DFT results

ordered Hf0.5Ti0.5B (P21/m), +0.5% biaxial strain parallel to (001)
functional: GGA-PBE
longest distance from B to its first shell of neighbours: 1.862 Å
strain normal to the (001) plane: -0.255 %

V6CuNi (Pm-3)
functional: GGA-PBE
lowest optical phonon at the zone centre (negative if imaginary): 146.8 cm⁻¹

Sn3S4Se2, nanosheet
functional: GGA-PBEsol
electron affinity: 5.21 eV

Zn2PbS2Se (P3m1)
functional: GGA-PBE
volume: 25.8 Å³ per atom

SnHg3Se3Te (P4mm)
functional: rev-vdW-DF2
density: 8.713 g/cm³
mean distance to the nearest neighbour: 2.855 Å
lattice constant a: 4.163 Å
lattice constant c: 11.93 Å
mean distance from the Hg site to its 3 nearest neighbours: 2.920 Å

Pb4S2SeTe (Pmm2), at 1 GPa
functional: PBE0@PBE
theoretical smallest direct gap: 1.198 eV

HfWO4 (Cmmm)
functional: MACE-MPA-0 (machine-learned potential)
remark: doubtful: it relaxed to a cell whose proportions differ from the given one's by over 8%
lowest optical phonon at the zone centre (negative if imaginary): -186.2 cm⁻¹

Cu (Fm-3m)
functional: rSCAN
density of states within about 0.2 eV of the Fermi level: 0.290 states/eV per atom
mean Fermi velocity: 11.44 10⁵ m/s